Computed values

DFT (r2SCAN) run on hafnium(IV) oxide (space group #29), scandium substituting for hafnium, net magnetization 1 μB (q = 0), 0 μB (q = -1) (remark: the same atoms are lower as another defect; from an extrapolated curve; such values missed their lab check) finished: reorganization energy in charge state 0, from the optimized geometry of charge state -1 = 0.75 eV, Huang–Rhys factor for lattice relaxation after the charge-state change -1 → 0, evaluated in charge state 0 = 24
PBEsol on HSE06 geometries run on alpha-quartz silicon(IV) oxide (space group #154), complex of carbon substituting for oxygen and interstitial lithium, charge 0, spin 1/2, about C1 symmetry, nucleus: O with 2 Si at 1.60 Å, 2.79 Å from the atom with the most spin finished: isotropic hyperfine parameter a for ¹⁷O = -2.51 MHz, uniaxial hyperfine constant b of the oxygen-17 nucleus (A∥ = a + 2b) = -3.96 MHz, electric quadrupole interaction constant eQV_zz/h of O-17 = -5.36 MHz, N↑ − N↓ in the atom's Voronoi cell = 0.023 electrons
r2SCAN+rVV10 run on F2 adsorbed on Cl-terminated Si(111), with one Cl on each top Si atom, adsorbed without dissociation, 0.87/nm² (remark: at best metastable, as a reacted form is lower in r2SCAN+rVV10) finished: d_min(F_ads···Cl_surf), nonbonded = 2.82 angstrom, largest change in fluorine-fluorine bond length on adsorption = 0.010 angstrom